First-principles data

- SrMgVF₆ [#66]: r²SCAN+U maximum on-site magnetic moment 2.22 μ_B, volume magnetization μ0M 0.00 T, ferromagnetic stabilization energy relative to the lowest competing magnetic order -52.5 meV per magnetic atom